Computed values

| Crystal | Symmetry | Theory | Average hole effective mass (HSE06) [m_0] |
|---|---|---|---|
| In2BrCl | Amm2, no. 38 | HSE06 with spin-orbit coupling where it matters, averaged at 300 K | 0.31 |